Computed values

DFT-r2SCAN predicts that a Ga atom (bonded to 4 O; 3.93 Å from the defect) at interstitial H (charge -1; as H on metal; nearest metals Zn at 1.7 Å, In at 1.9 Å, Zn at 2.5 Å, Ga at 2.9 Å and In at 3.2 Å) in amorphous In-Ga-Zn oxide (In:Ga:Zn = 5:1:3) (remark: such values missed their lab check; a learned potential made the glass; usually not the lowest form at this charge) has a ⁷¹Ga quadrupolar coupling constant C_Q of 20.7 MHz and an EFG tensor asymmetry of 0.81.

r2SCAN with semicore states gives an In atom (bonded to 6 O at 2.12 to 2.26 Å) in non-crystalline In<sub>2</sub>O<sub>3</sub> (non-defective cell, melt-quench realization 5) (remark: such values missed their lab check, which had only other elements; a learned potential made the glass) a ¹¹⁵In nuclear quadrupole coupling constant (C_Q) of 211 MHz.

LAK on r2SCAN geometries predicts that a Ga atom (bonded to 4 O; 3.25 Å from the defect) at interstitial H (charge -1; as H on metal; nearest metals Ga at 1.6 Å, In at 2.0 Å, Ga at 2.7 Å, In at 2.7 Å and Ga at 3.3 Å) in amorphous In-Ga oxide (In:Ga = 1:1) (remark: such values missed their lab check; a learned potential made the glass; usually not the lowest form at this charge) has a ⁷¹Ga quadrupolar coupling constant C_Q of 18.9 MHz.

TASK gives near-interface N_O in an a-HfO<sub>2</sub>/a-InGaZn<sub>4</sub>O<sub>7</sub> stack (1.7 Å from interface 2 in a-HfO<sub>2</sub>, coordinated by 3 Hf) (remark: one site in one model; includes a wider rearrangement of the stack; the same calculation in HSE06 missed its lab check) a U_eff = E(q+1) + E(q−1) − 2E(q) at q = 0 of -0.65 eV.